Task: estimate the DFT-PBEsol result for the Gd-Y-Ag-In compound GdY2Ag3In3 (Amm2).
Answer: average distance between Y and its 11 nearest neighbours 3.219 Å